At the r2SCAN level, PdSnF8 in Imm2 shows a calculated least direct gap of 1.53 eV.

According to r2SCAN+U, AgCoF3 (silver cobalt fluoride) in Pnma, No. 62 has a calculated least direct gap of 2.11 eV.